Crystal	Space group	System	Theory	Remark	Result
cubic SrTiO3	Pm-3m	Ru on Sr's site	DD-RSH-CAM	further charges may be stable; The perfect crystal gains by a distortion that a defect or a carrier set off in the larger supercell, so it is probably unstable at 0 K, and these numbers are for the undistorted form	transition level above valence band (+1/0) 2.80 eV; transition level below conduction band (+1/0) 1.47 eV; transition level above valence band (0/-1) 3.75 eV; transition level below conduction band (0/-1) 0.51 eV; transition level above valence band (-1/-2) 4.06 eV; transition level below conduction band (-1/-2) 0.21 eV
ordered In₀.₂₅Al₀.₇₅N	Cm, No. 8	missing nitrogen atom, 2a site at (0.42, 0, 0.73)	HSE	further charges may be stable	transition level above valence band (+1/0) 3.46 eV; transition level below conduction band (+1/0) 0.04 eV
platinic oxide	P6₃mc, No. 186	chlorine on the oxygen site, Wyckoff position 2b at (1/3, 2/3, 0.39)	HSE	-	transition level above valence band (+1/0) 1.94 eV; transition level below conduction band (+1/0) 1.10 eV
Li₃SmSb₂	P-3m1, No. 164	magnesium on the samarium site	r2SCAN with HSE06 band edges	4f levels left out	transition level above valence band (0/-1) 0.00 eV; transition level below conduction band (0/-1) 0.07 eV
La4SiO8	Pnma	Cr on La's site, site 4c at 0.01 0.25 0.01	r2SCAN with HSE06 band edges	-	transition level above valence band (+3/+2) 0.95 eV; transition level below conduction band (+3/+2) 4.75 eV; transition level above valence band (+2/+1) 1.83 eV; transition level below conduction band (+2/+1) 3.87 eV; transition level above valence band (+1/0) 2.75 eV; transition level below conduction band (+1/0) 2.95 eV
Ge8Se7S	P-1	S vacancy	DD-RSH-CAM	further charges may be stable	transition level above valence band (+2/0) 0.59 eV; transition level below conduction band (+2/0) 0.82 eV; transition level above valence band (0/-1) 0.86 eV; transition level below conduction band (0/-1) 0.55 eV; transition level above valence band (-1/-2) 1.03 eV; transition level below conduction band (-1/-2) 0.38 eV
CuAu-ordered GaAlN2	P-4m2	N vacancy	DD-RSH-CAM	-	transition level above valence band (+3/+2) 0.93 eV; transition level below conduction band (+3/+2) 3.87 eV; transition level above valence band (+2/+1) 1.10 eV; transition level below conduction band (+2/+1) 3.69 eV; transition level above valence band (+1/0) 4.11 eV; transition level below conduction band (+1/0) 0.69 eV
zircon-type hafnium(IV) silicate	-	nitrogen on the oxygen site complexed with a missing oxygen atom	PBE0	the host may rearrange around N_O–v_O(+6); N_O–v_O(+6) may not be converged	transition level above valence band (+6/+3) 0.91 eV
orthorhombic perovskite LaTmO₃	-	missing oxygen atom, direct coordinates 0.45 0.25 0.62, Wyckoff symbol 4c	r2SCAN with HSE06 band edges	further charges may be stable; 4f levels left out	transition level above valence band (+2/+1) 3.24 eV; transition level below conduction band (+2/+1) 3.21 eV; transition level above valence band (+1/0) 4.30 eV; transition level below conduction band (+1/0) 2.15 eV; transition level above valence band (0/-1) 5.55 eV; transition level below conduction band (0/-1) 0.90 eV
In₂MoO₄(TeO₃)₂	P2₁/c, No. 14	tin on the indium site, site multiplicity 4, Wyckoff letter e, coordinates 0.18 0.74 0.13	DD-RSH-CAM	-	transition level above valence band (+1/0) 3.52 eV; transition level below conduction band (+1/0) 1.27 eV; transition level above valence band (0/-1) 4.44 eV; transition level below conduction band (0/-1) 0.35 eV
ordered Hf₀.₂₅Ti₀.₇₅O₂	P-1, No. 2	oxygen self-interstitial	HSE	-	transition level above valence band (+2/+1) 0.77 eV; transition level below conduction band (+2/+1) 3.29 eV; transition level above valence band (+1/0) 1.17 eV; transition level below conduction band (+1/0) 2.89 eV; transition level above valence band (0/-2) 2.29 eV; transition level below conduction band (0/-2) 1.77 eV
SbAs₃Se₆	P2₁/m, No. 11	selenium antisite on the arsenic site, site multiplicity 2, Wyckoff letter e, coordinates 0.36 0.25 0.95	r2SCAN+rVV10 with HSE06 band edges	further charges may be stable	transition level above valence band (+1/-1) 0.74 eV; transition level below conduction band (+1/-1) 0.21 eV